## Ca2PdScO6 in P2_1/c
DFT (r2SCAN) results
magnetisation μ0M: 0.098 T
spin polarization P at the Fermi energy: -94 %